Calculated properties

Q: What does LDA give for a (100) film of RuCo2 (about 9 Å thick ({10-12} on the underlying hexagonal axes), with Ir for the outermost Co)?
A: The net magnetization is 0.58 μB per atom.